We ran r2SCAN+U on monoclinic HgNp(PO4)2 in C2/m, #12 and found that its n(P 3p) per atom summed over filled states is 1.0, its mean energy of the filled phosphorus 3p states measured from the valence band edge is -5.67 eV, its n(O 2p) per atom summed over filled states is 4.9 and its mean energy of the filled oxygen 2p states measured from the valence band edge is -3.47 eV.

When PaIr3 in Pm-3m is calculated with DFT (r2SCAN), the n(Pa 6d) per atom summed over filled states is 3.4, the band center ε_6d − EF of occupied Pa states is -4.11 eV, the n(Pa 5f) per atom summed over filled states is 1.7, the band center ε_5f − EF of occupied Pa states is -2.49 eV, the n(Ir 5d) per atom summed over filled states is 7.7 and the band center ε_5d − EF of occupied Ir states is -3.26 eV.

When triclinic C17H13CoN2Se2 in P-1, #2 is calculated with r2SCAN+rVV10, the n(N 2p) per atom summed over filled states is 3.5, the mean energy of the filled nitrogen 2p states measured from the valence band edge is -4.15 eV, the n(H 1s) per atom summed over filled states is 0.7, the mean energy of the filled hydrogen 1s states measured from the valence band edge is -7.10 eV, the n(Co 3d) per atom summed over filled states is 7.7 and the mean energy of the filled cobalt 3d states measured from the valence band edge is -1.81 eV.

We ran DFT (r2SCAN) on TaNbMn2 in P4/mmm and found that its n(Ta 5d) per atom summed over filled states is 4.0, its band center ε_5d − EF of occupied Ta states is -2.88 eV, its n(Nb 4d) per atom summed over filled states is 4.3, its band center ε_4d − EF of occupied Nb states is -2.82 eV, its n(Mn 3d) per atom summed over filled states is 5.9 and its band center ε_3d − EF of occupied Mn states is -1.95 eV.

When LuCu4Al8 in I4/mmm is calculated with DFT (r2SCAN), the n(Lu 5d) per atom summed over filled states is 2.6, the band center ε_5d − EF of occupied Lu states is -2.95 eV, the n(Lu 4f) per atom summed over filled states is 14, the band center ε_4f − EF of occupied Lu states is -5.32 eV, the n(Cu 3d) per atom summed over filled states is 9.7 and the band center ε_3d − EF of occupied Cu states is -4.47 eV.

We ran DFT (r2SCAN) on Ca2IrPtSn4 in Amm2 and found that its n(Sn 5p) per atom summed over filled states is 3.0 and its band center ε_5p − EF of occupied Sn states is -3.37 eV.

When rhombohedral erbium rhodium germanide Er2Rh3Ge in R-3m, #166 is calculated with DFT (r2SCAN), the n(Ge 4p) per atom summed over filled states is 2.8 and the band center ε_4p − EF of occupied Ge states is -3.95 eV.

When monoclinic intermetallic Mg2PdAu8 in C2/m, #12 is calculated with DFT (r2SCAN), the n(Pd 4d) per atom summed over filled states is 9.6, the band center ε_4d − EF of occupied Pd states is -2.59 eV, the n(Au 5d) per atom summed over filled states is 9.8 and the band center ε_5d − EF of occupied Au states is -4.51 eV.

We ran DFT (r2SCAN) on orthorhombic lanthanum manganese germanide La2MnGe3 in Fmmm, #69 and found that its n(Ge 4s) per atom summed over filled states is 1.3, its band center ε_4s − EF of occupied Ge states is -8.93 eV, its n(Ge 4p) per atom summed over filled states is 2.9 and its band center ε_4p − EF of occupied Ge states is -2.92 eV.

When Rb2K6Au2O in P-31m is calculated with DFT (r2SCAN), the n(Rb 4p) per atom summed over filled states is 6.0, the band center ε_4p − EF of occupied Rb states is -13.70 eV, the n(K 3p) per atom summed over filled states is 5.9, the band center ε_3p − EF of occupied K states is -15.69 eV, the n(Au 5d) per atom summed over filled states is 9.9 and the band center ε_5d − EF of occupied Au states is -4.10 eV.

We ran r2SCAN+rVV10 on cubic calcium bismuth bromide Ca3BiBr3 in Pm-3m, #221 and found that its n(Bi 6s) per atom summed over filled states is 1.8, its mean energy of the filled bismuth 6s states measured from the valence band edge is -9.74 eV, its n(Bi 6p) per atom summed over filled states is 5.1, its mean energy of the filled bismuth 6p states measured from the valence band edge is -0.95 eV, its n(Br 4p) per atom summed over filled states is 5.8 and its mean energy of the filled bromine 4p states measured from the valence band edge is -3.84 eV.

We ran DFT (r2SCAN) on Au2Zn8Sn in C2/m and found that its n(Sn 5p) per atom summed over filled states is 3.2 and its band center ε_5p − EF of occupied Sn states is -3.32 eV.

We ran r2SCAN+rVV10 on triclinic cesium indium sulfide Cs4In2S5 in P-1, #2 and found that its n(Cs 5p) per atom summed over filled states is 5.9, its mean energy of the filled cesium 5p states measured from the valence band edge is -7.74 eV, its n(In 5s) per atom summed over filled states is 0.9, its mean energy of the filled indium 5s states measured from the valence band edge is -5.73 eV, its n(In 5p) per atom summed over filled states is 1.6 and its n(S 3p) per atom summed over filled states is 5.0.

When hexagonal intermetallic Zr5ZnIn3 in P6_3/mcm, #193 is calculated with DFT (r2SCAN), the n(Zr 4d) per atom summed over filled states is 3.1, the band center ε_4d − EF of occupied Zr states is -1.36 eV, the n(Zn 3d) per atom summed over filled states is 9.9, the band center ε_3d − EF of occupied Zn states is -7.24 eV, the n(In 5s) per atom summed over filled states is 1.2 and the band center ε_5s − EF of occupied In states is -5.74 eV.

We ran DFT (r2SCAN) on tetragonal intermetallic Cu4Zn8In in I4/mmm, #139 and found that its n(Cu 3d) per atom summed over filled states is 9.8, its band center ε_3d − EF of occupied Cu states is -3.75 eV, its n(Zn 3d) per atom summed over filled states is 10, its band center ε_3d − EF of occupied Zn states is -7.99 eV, its n(In 5s) per atom summed over filled states is 1.6 and its band center ε_5s − EF of occupied In states is -5.70 eV.

When trigonal zinc nickel tin fluoride ZnNiSnF6 in P312, #149 is calculated with r2SCAN+U, the n(Zn 3d) per atom summed over filled states is 10, the mean energy of the filled zinc 3d states measured from the valence band edge is -4.49 eV, the n(Ni 3d) per atom summed over filled states is 8.1, the mean energy of the filled nickel 3d states measured from the valence band edge is -2.88 eV, the n(Sn 5s) per atom summed over filled states is 1.9 and the mean energy of the filled tin 5s states measured from the valence band edge is -3.18 eV.